Formula, Case, Theory, Remark, Result
amorphous 4:2:3 indium-gallium-zinc oxide, "Zn atom (bonded to 4 O at 1.92 to 2.15 Å), sample 4, generated by quenching, no defect introduced", LAK on r2SCAN geometries, such values missed their lab check; a learned potential made the glass, ⁶⁷Zn quadrupole coupling constant (C_Q) -27.2 MHz
polar Pca2₁ phase of ZrO2 with 6.25 cat.% Gd and compensating vacancies on 1.56% of O sites, "no applied stress, one quasirandom Zr30Gd2O63 supercell, single-domain homogeneous reversal, Pbcm-mediated, O crossing from one side of the cation planes to the other", r2SCAN+rVV10, not checked against measurements, "energy barrier for polarization reversal 143.7 meV per formula unit; relative energy of the reversed state (initial state = 0, dopants not redistributed) 16.5 meV per formula unit; Ps = ΔP/2 along the c axis 67.6 μC cm⁻²"